Q: What does r2SCAN-D4//ωB97X-D3(BJ) give for gaseous Ru(cod)(CO)3 (name: tricarbonyl(1,5-cyclooctadiene)ruthenium) (remark: not checked against measurements)?
A: The vertical ionization energy is 7.58 eV, the adiabatic ionization energy is 6.78 eV, the adiabatic electron affinity (the anion is rearranged) is 0.65 eV and the anion vertical detachment energy (the anion is rearranged) is 1.67 eV.

Task: estimate the rev-vdW-DF2//r2SCAN+rVV10 result for (1,3-cyclohexadiene)(p-cymene)ruthenium adsorbed on a full inhibitor layer of acetic acid (bound by AcOH + OH* → C2H3O2* + H2O; 3.4 per nm²), less one molecule per cell, on amorphous SiO2 surface bearing 4.1 OH groups per nm² (1.45 nm² supercell) (remark: not checked against measurements; one patch of a glass that a learned potential made; the slab has a lower form).
Answer: molecular adsorption energy (negative if bound) -0.84 eV

Q: What does HSE06 hybrid DFT give for the sulfur-nickel pair (S_Si–Ni_i) in diamond cubic Si in Fd-3m, cubic (M_tot = 0 μ_B at q = +2, M_tot = 1 μ_B at q = +1)?
A: The transition level above valence band (+2/+1) is 0.48 eV and the transition level below conduction band (+2/+1) is 0.66 eV.

Task: estimate the rev-vdW-DF2 result for 1,3-dimethylimidazol-2-ylidene adsorbed on bare RuO2(110) (non-dissociative adsorption, θ = 0.85 nm⁻²) (remark: the same calculation in r2SCAN+rVV10 missed its lab check).
Answer: adsorption energy (negative if bound) -3.01 eV

Task: estimate the ωB97M-V//ωB97X-D3(BJ) result for the gas-phase dissociation TiCl3(OMe)⁻ → TiCl2(OMe) + Cl⁻ (remark: not checked against measurements; unsure, as CCSD(T) disagrees).
Answer: dissociation energy at 0 K 2.63 eV

Task: estimate the RPBE result for Ru in P63/mmc, hexagonal ([10-10] tensile deformation with full transverse and shear relaxation).
Answer: true tensile stress (at 15% tensile strain) 36.1 GPa, true tensile stress (at 16.2% tensile strain) 36.2 GPa, true tensile stress (at 17.5% tensile strain) 36.0 GPa and true tensile stress (at 20% tensile strain) 34.7 GPa

Task: estimate the LAK on r2SCAN geometries result for a Ga atom (neighbours O at 1.80, 1.83, 1.87 and 1.93 Å; nearest metal Ga at 3.05 Å; 2.4 Å from the defect) at interstitial H (charge +1; as a hydroxyl; nearest metals Ga at 2.4 Å, Zn at 2.6 Å, In at 2.7 Å, Ga at 2.8 Å and In at 2.9 Å) in a-In–Ga–Zn–O with cation ratio In:Ga:Zn = 2:2:1 (remark: such values missed their lab check; a learned potential made the glass; the sign means little, as η is near 1).
Answer: quadrupole coupling C_Q of ⁷¹Ga 20.3 MHz and field-gradient asymmetry η 0.91

Q: What does HSE06 hybrid DFT give for a hafnium–oxygen divacancy (v_Hf–v_O) in monoclinic HfO2 in P21/c, monoclinic (charge -1, spin 1/2, on the O site with 3 Hf at a mean 2.08 Å, about C1 symmetry, nucleus: Hf with 7 O at 2.04 to 2.26 Å, 4.6 Å from the atom with the most spin) (remark: this charge is never the stable one; the isotropic part lacks core polarization)?
A: The principal ¹⁷⁷Hf hyperfine value (smallest in size) is 1.75 MHz, the principal ¹⁷⁷Hf hyperfine value (middle in size) is 1.77 MHz and the principal ¹⁷⁷Hf hyperfine value (largest in size) is 3.88 MHz.

Task: estimate the transition-state theory on optB88-vdW//r2SCAN+rVV10 result for pyridine adsorbed on wurtzite CoO(0001) with 5.7 bridging OH per nm² (a model of native cobalt oxide) (1.40 nm² surface unit cell, gas-phase pressure of 10 Pa) (remark: not checked against measurements; includes a rearrangement of the surface; this method nearly closes the oxide's gap).
Answer: log10 of the equilibrium fractional coverage by the intact molecule, ignoring reactions (250 °C) -1.9

Task: estimate the CCSD(T)//ωB97X-D3(BJ) result for the gas-phase dissociation Te(SMe)2 → Te(SMe) + SMe (remark: not checked against measurements).
Answer: bond dissociation energy at 0 K 2.11 eV

Task: estimate the harmonic transition-state theory on RPBE//rev-vdW-DF2 result for *AlH2F → *AlH2 + *F on the Al/Ir-terminated IrAl(110) facet (remark: the saddle has no imaginary mode on a rigid slab).
Answer: log10 of the reaction probability per collision from the gas (300 °C) 0.0

Q: What does r2SCAN ΔSCF give for a scandium-on-zinc substitution (Sc_Zn) in wurtzite ZnO in P63mc, hexagonal (charge +1, atom: Zn with 4 O at 1.95 to 2.02 Å, 3.2 Å from the defect) (remark: such values missed their lab check, which had only other elements)?
A: The core-level Zn 2p binding-energy shift (relative to the perfect crystal) is 0.52 eV, the initial-state part of the Zn 2p shift (relative to the perfect crystal) is 0.55 eV and the final-state (screening) part of the Zn 2p shift (relative to the perfect crystal) is -0.03 eV.

Q: What does PBEsol on HSE06 geometries give for interstitial H (charge -1; 0.1 Å into the amorphous Al2O3 from the interface; nearest its centre are H at 0.0 Å, Zr at 2.0 Å and Zr at 2.0 Å) in a stack of amorphous ZrO2 on an amorphous Al2O3 substrate (remark: atoms' shifts narrowly missed their lab check; one small model of the interface)?
A: The initial-state Al 2p binding-energy shift caused by the defect (mean over 2 atoms 3.2 Å from the defect's centre) is -0.10 eV, the initial-state O 1s binding-energy shift caused by the defect (one atom 3.3 Å from the defect's centre) is -0.16 eV and the initial-state Zr 3d binding-energy shift caused by the defect (one atom 3.3 Å from the defect's centre) is -0.23 eV.

Q: What does HSEsol give for the hydrogen interstitial (H_i) in diamond (C) (most favourable atomic arrangement for each defect charge)?
A: The transition level above valence band (+1/0) is 1.65 eV, the pressure coefficient of the transition level's height above the valence band (+1/0) is 10 meV/GPa and the pressure coefficient of the transition level's depth below the conduction band (+1/0) is -5 meV/GPa.

Q: What does HSE06 on r2SCAN geometries give for the (110) APB with an in-plane rigid-body translation in AlSb in F-43m, cubic (sheared in-plane away from the ideal structure, repeat length 31 Å) (remark: not checked against measurements)?
A: The calculated band gap narrowing is 0.309 eV, the valence band edge relative to the perfect crystal's is 0.197 eV, the conduction band edge relative to the perfect crystal's is -0.112 eV and the calculated band gap without the fault is 1.768 eV.

Task: estimate the r2SCAN meta-GGA result for an O atom (bonded to 2 Ga and 1 Zn; 3.45 Å from the defect) at interstitial H (charge +1; as a hydroxyl; nearest metals Zn at 2.5 Å, Ga at 2.5 Å, Zn at 2.5 Å, Ga at 2.7 Å and Zn at 3.0 Å) in amorphous InGaZnO4 of low density (5.53 g/cm³) (remark: such values missed their lab check; a learned potential made the glass).
Answer: quadrupole coupling C_Q of ¹⁷O 5.39 MHz and field-gradient asymmetry η 0.82

Q: What does r2SCAN on r2SCAN+rVV10 geometries give for the reaction Si-H + HF → Si-F + H2 of one molecule with one Si-H bond in a-Si:H supercell of composition H12Si108 (hydrogen atomic fraction 10%) (lowest value found among bonds of this type) (remark: barely checked against measurements; a learned potential made the glass; some cells of the glass have a lower form; probably about 0.2 eV too low, to judge by coupled cluster on molecules)?
A: The transition-state energy (relative to the free gas and the empty glass) is 1.05 eV.

Q: What does optB88-vdW//rev-vdW-DF2 give for an adlayer of chd on Ru/Si-terminated CsCl-type RuSi(110) (1.7 nm² cell, chd: 1,3-cyclohexadiene) (remark: not checked against measurements)?
A: The mean adsorption energy per adsorbate (negative if bound) (0.6 per nm²) is -1.41 eV, the mean adsorption energy per adsorbate (negative if bound) (1.2 per nm²) is -1.36 eV, the mean adsorption energy per adsorbate (negative if bound) (1.8 per nm²) is -1.22 eV and the mean adsorption energy per adsorbate (negative if bound) (2.4 per nm²) is -1.12 eV.

Task: estimate the ωB97M-V//ωB97X-D3(BJ) result for the reactant complex (RC) for the abstraction InCl3(g) + CH3(g) → InCl2(g) + CH3Cl(g) (multiplicity = 2) (remark: not checked against measurements).
Answer: enthalpy at 298 K relative to the separated reactants -41.1 kJ/mol

Q: What does r2SCAN meta-GGA give for interstitial O in amorphous In-Ga oxide (In:Ga = 1:5) (at a site where it rests at charge 0 as a peroxide ion, with O bonded to Ga at 1.89 Å, In at 2.19 Å, and O bonded to Ga at 1.92 Å, Ga at 1.99 Å) (remark: a learned potential made the glass; not checked against measurements, and a related check on crystals missed; one site in one model)?
A: The transition level above valence band (0/-2) is 0.67 eV.

Task: estimate the r2SCAN+rVV10 result for a shorted ferroelectric capacitor with P4mm PbTiO3(001) meeting the terminal Rh plane of RhAl(001) at both interfaces (single-domain TiO2-terminated slab, 17 cation layers thick, CsCl-type RhAl constrained to the slab's in-plane lattice, abrupt contacts, polarization directed away from the contact where layer numbering starts) (remark: not checked against measurements; the electrode is strained by up to 7.8%).
Answer: out-of-plane polar cation-anion offset in cation plane 1 0.27 Å, out-of-plane polar cation-anion offset in cation plane 2 0.32 Å, out-of-plane polar cation-anion offset in cation plane 3 0.28 Å, out-of-plane polar cation-anion offset in cation plane 4 0.35 Å, out-of-plane polar cation-anion offset in cation plane 5 0.27 Å and out-of-plane polar cation-anion offset in cation plane 6 0.35 Å

Task: estimate the B3LYP-D4/C-PCM result for the first transition state in the aqueous cleavage of the Ge-O bond of Ge(OH)3-OSi(OH)3 (a cluster model of SiGe's oxide) by water (3 further explicit waters, in pure water, associative path; at this point: Ge-O forms).
Answer: Ge-O distance (bond to the leaving group) 1.761 Å, magnitude of the imaginary frequency 76 cm-1, Ge-O distance (forming bond) 2.508 Å and angle between the forming bond and the bond to the leaving group 81 degrees

Task: estimate the RPBE//rev-vdW-DF2 result for the H-transfer step from adsorbed CH2CNCH to the Ir(111) surface, CH2CNCH* → CHCNCH* + H* (remark: not checked against measurements).
Answer: reaction energy (each species adsorbed separately) -0.17 eV

Task: estimate the DFT (PBEsol) result for the rutile polymorph of TiO2 ((100) film clamped to the lattice of RhO2, space group Pnn2) (remark: not checked against measurements).
Answer: strain energy relative to the stress-free cell 65.4 meV per formula unit, mean in-plane stress (positive if tensile) 4.4 GPa, strain imposed on the film's plane through the basal lattice constant (positive if tensile) -2.74 % and strain imposed on the film's plane through lattice constant c (positive if tensile) 4.78 %

Task: estimate the rev-vdW-DF2//r2SCAN+rVV10 result for the removal of one surface atom as AlCl3(g) on hydroxylated (0001) surface of α-Al2O3, carrying 15.3 bridging OH per nm², with 5.8 HCl per nm² adsorbed (1.37 nm² surface cell) (remark: not checked against measurements; an upper bound).
Answer: removal energy (at the easiest site found, with any ligands taken from the surface) 3.62 eV

Task: estimate the PBEsol on r2SCAN geometries result for Ta impurity in TiN in Fm-3m, cubic (chemical-potential range limited by precipitation of the pure elements or by vacancies forming spontaneously, without other compounds as competing phases) (remark: not checked against measurements; this route is in doubt).
Answer: equilibrium activation energy of diffusion as an interstitial, from its most stable site (Ti-rich) 12.29 eV and equilibrium activation energy of diffusion as an interstitial, from its most stable site (N-rich) 14.82 eV

Q: What does scalar-relativistic r2SCAN give for an isolated Ir⁰–Au⁰ atom pair (ΔE = E_pair − ΣE_atom, lowest electronic state identified) (remark: not checked against measurements; lacks spin-orbit coupling, which matters here)?
A: The interaction energy (1.2 Å apart) is 130.2 eV, the interaction energy (1.3 Å apart) is 82.72 eV, the interaction energy (1.4 Å apart) is 51.97 eV, the interaction energy (1.5 Å apart) is 32.15 eV, the interaction energy (1.6 Å apart) is 19.39 eV and the interaction energy (1.8 Å apart) is 5.875 eV.

Task: estimate the HSE06 + transition-state theory with a kT/h prefactor result for a Ga DB backed by three N atoms near the interface of Si3N4 with the polar faces of GaN (0.6 Å into the GaN from interface 1, the Ga face, (0001), of GaN against Si3N4, total charge 0, reaction: Ga-H → bare Ga + H on a nearby anion) (remark: one path at one site in one model; not checked against measurements).
Answer: log10 of the zero-point-corrected forward rate per second (at 125 °C) -7.2, log10 of the zero-point-corrected forward rate per second (at 400 °C) 1.3, log10 of the zero-point-corrected reverse rate per second (at 125 °C) 10.8 and log10 of the zero-point-corrected reverse rate per second (at 400 °C) 11.9

Q: What does PBEsol on r2SCAN+rVV10 geometries give for substitutional Ta on the Ti site at the 180° domain wall lying in the (100) plane of tetragonal PbTiO3 (strained to match SrTiO3 in a and b, defect carrying charge +1 at (0.5, 0.5, 0.5) in units of the non-polar parent's lattice vectors, sheet density of one defect per 65 Å² of wall, wall translated with a flat profile) (remark: not checked against measurements)?
A: The barrier for the same area of wall without the defect is 0.317 eV.

Q: What does r2SCAN ΔSCF on r2SCAN+rVV10 geometries give for a C atom (bonded to H, N and C, and to Mo of the surface; one of 2 alike) of intact adsorbed imidazole on adsorbate-free Mo (110) facet (adsorbate coverage of 0.89 per nm²) (remark: not checked against measurements)?
A: The core-level C 1s binding-energy shift (relative to C bonded to H, C and N in gaseous imidazole, 1.37 and 1.37 Å from its heavy neighbours, after adding the adsorbate-free surface's work function) is -1.54 eV, the initial-state part of the C 1s shift (relative to C bonded to H, C and N in gaseous imidazole, 1.37 and 1.37 Å from its heavy neighbours, after adding the adsorbate-free surface's work function) is 1.86 eV and the final-state (screening) part of the C 1s shift (relative to C bonded to H, C and N in gaseous imidazole, 1.37 and 1.37 Å from its heavy neighbours, after adding the adsorbate-free surface's work function) is -3.40 eV.

Task: estimate the HSE06-D3(BJ)//r2SCAN+rVV10 with a CCSD(T) cluster correction result for the reaction CH3* + H* → CH4(g) (recombinative desorption) at two bonded surface atoms (Ge-CH3 and Ge-H) on otherwise H-saturated Ge(110) (1.36 nm² surface cell) (remark: not checked against measurements; the surface rearranged as it relaxed).
Answer: reaction energy (to the separated products) 1.07 eV, reaction energy (to the adsorbed products, before desorption) 0.89 eV and desorption energy of the gaseous product 0.18 eV

Task: estimate the r2SCAN meta-GGA result for an O atom (bonded to 1 In and 2 Ga; to 2 In and 1 Ga without the defect; 2.91 Å from the defect) at interstitial H (charge -1; as a hydroxyl; nearest metals In at 2.6 Å, In at 2.6 Å, In at 2.7 Å, Ga at 2.8 Å and Ga at 2.9 Å) in amorphous oxide of In and Ga in the atomic ratio 3:1 (remark: not checked against measurements; a learned potential made the glass; it may ionize in a larger cell; metals trap two of the electrons, and in HSE06 such forms are almost never as stable as charge +1; without the cell's charged background, about 0.2 eV higher per unit of positive charge; with the core hole its sign may differ).
Answer: initial-state O 1s binding-energy shift (relative to its element's mean in the defect-free film) 0.07 eV and initial-state O 1s binding-energy shift (relative to the same atom without the defect) -0.24 eV